DFT results

| Crystal | Symmetry | Theory | Remark | Formation energy [eV per atom] |
|---|---|---|---|---|
| CuAgAl2O4 | I-4, #82 | r2SCAN+D3(BJ)-ATM | - | -2.07 |
| GaPOSeS2 | P1, #1 | MACE-MPA-0 (machine-learned potential) | - | -0.78 |
| Co9Cu2Pd | Immm, #71 | PBEsol | - | 0.11 |
| Mg2ZnSSe2 | P3m1 | r²SCAN | - | -1.29 |
| CrCo2Ni2 | C2/m, #12 | PET-OMat-S (machine-learned potential) | - | 0.04 |
| Cd5SSe2Te2 | R3m, #160 | PET-OMAD-S+D3(BJ) (machine-learned potential) | - | -0.41 |
| BaTiP2O8 | P-3m1, #164 | PBEsol | - | -2.83 |
| Ag2PdF3Br | Amm2, #38 | vdW-DF-cx | - | -0.85 |
| SrCa2Se3 | P-3m1, #164 | OFR2 | - | -2.16 |
| LaLuNb2O8 | Cm, #8 | MACE-MPA-0 (machine-learned potential) | - | -3.21 |
| ordered Sn0.1Si0.9 | Imm2, #44 | MS-B86bl | doubtful: it includes the strain energy of another functional's geometry | 0.06 |
| BaPtCuZn | R3m | r²SCAN | - | -0.52 |
| Mg2Co3As | R-3m, #166 | HSE06 | doubtful | -0.21 |
| TiNb3S5Se3 | P3m1 | PBEsol | doubtful: it includes the strain energy of another functional's geometry | -1.09 |
| Ta2Nb3WC4 | Pm | PBEsol | - | -0.55 |
| Y6C3SeS2 | C2/m, #12 | SevenNet-l3i5 (machine-learned potential) | - | -1.26 |
| ordered Mg0.5Hg0.5O | C2/c, #15 | HSE06 | - | -1.47 |
| Ti4NbWAl6 | C2/m, #12 | PBEsol | - | -0.34 |
| Pt2Ag3 | Immm, #71 | LDA | - | 0.05 |
| ZnCuAl | Ama2 | WC | doubtful: it includes the strain energy of another functional's geometry | -0.12 |
| MgLa2InN | P4/mmm, #123 | PET-OMat-S (machine-learned potential) | - | -0.76 |
| ordered Ba0.5Sr0.5Au | P4/mmm, #123 | MS-B86bl | - | -0.67 |
| PbZn3S2Te2 | R3m, #160 | optB86b-vdW | doubtful: it includes the strain energy of another functional's geometry | -0.48 |
| Zr2CO | R3m, #160 | r²SCAN | doubtful: two programs disagree under PBEsol | -1.95 |